Calculated properties

## In$_{3}$Pt$_{4}$Zr$_{4}$Te in P$\bar{4}$3m
r2SCAN results
K$_{0}$: 136 GPa

## CdGeN2 in I-42d
r2SCAN results
K$_{0}$: 163 GPa

## GaTcThH$_{2}$ in Cmcm
r2SCAN results
K$_{0}$: 117 GPa

## V$_{2}$YSmO$_{6}$ in P2$_{1}$/m
r2SCAN results
K$_{0}$: 198 GPa

## Nb$_{2}$CsAsSe$_{2}$ in P$\bar{6}$m2
r2SCAN+rVV10 results
K$_{0}$: 85 GPa

## Cd$_{3}$Bi$_{2}$OF$_{10}$ in Pm
r2SCAN+rVV10 results
K$_{0}$: 95 GPa

## PbPd$_{5}$RhMg$_{5}$ in Pmmm
r2SCAN results
K$_{0}$: 107 GPa

## LaCsSi$_{2}$Te$_{2}$O$_{12}$ in P$\bar{3}$
PBEsol results
K$_{0}$: 85 GPa

## Pd$_{2}$Ca$_{2}$Sb in Immm
PBEsol results
K$_{0}$: 75 GPa

## PtCo$_{2}$Ge$_{4}$As$_{2}$ in P2$_{1}$/c
r2SCAN results
K$_{0}$: 129 GPa

## Ta$_{2}$Zn$_{4}$O$_{9}$ in Pbcn
r2SCAN results
K$_{0}$: 171 GPa

## NiSnO3 in R-3
r2SCAN+U results
K$_{0}$: 183 GPa

## NbNa$_{2}$I$_{6}$ in R$\bar{3}$
r2SCAN+rVV10 results
K$_{0}$: 13 GPa

## Ta$_{3}$Be$_{2}$N$_{4}$ in P6$_{3}$/mmc
r2SCAN results
K$_{0}$: 304 GPa

## Ge$_{2}$S$_{3}$ in P2$_{1}$/c
r2SCAN results
K$_{0}$: 12 GPa

## IrNiSi$_{4}$ in I4$_{1}$/amd
r2SCAN results
K$_{0}$: 186 GPa

## Li$_{2}$Te (dilithium telluride) in Pnma
r2SCAN+rVV10 results
K$_{0}$: 28 GPa

## La$_{2}$MgTiO$_{6}$ (lanthanum magnesium titanate) in P2$_{1}$/c
r2SCAN results
K$_{0}$: 158 GPa

## SeO$_{3}$ (selenium(VI) oxide) in R$\bar{3}$c
r2SCAN+rVV10 results
K$_{0}$: 150 GPa

## ZnMg$_{2}$Te$_{3}$ in Pnnm
r2SCAN+rVV10 results
K$_{0}$: 40 GPa

## BeKSb in P4/nmm
r2SCAN+rVV10 results
K$_{0}$: 30 GPa

## Ir$_{2}$LiTe$_{4}$ in R$\bar{3}$m
r2SCAN+rVV10 results
K$_{0}$: 55 GPa

## Sn$_{2}$Ga$_{2}$S$_{5}$ in Pna2$_{1}$
r2SCAN results
K$_{0}$: 27 GPa

## zinc-blende ZnS in F-43m
r2SCAN results
K$_{0}$: 79 GPa
measured: bulk modulus 77.1 GPa (cubic)